DFT results

## cyclo[C(C(C)(CH2))CCHC(CH2)CHCH]* → cyclo[C(C(C)(CH2))CCC(CH2)CHCH]* + H* on Ru(10-15)
optB88-vdW//rev-vdW-DF2 results
remark: the same calculation in rev-vdW-DF2 missed its lab check
activation energy (Ea) relative to the adsorbed reactant state: 0.51 eV

## CHOH(a) → COH(a) + H(a) on the Mo(110) facet
optB88-vdW//rev-vdW-DF2 results
remark: the same calculation in rev-vdW-DF2 missed its lab check
activation energy (Ea) relative to the adsorbed reactant state: 0.21 eV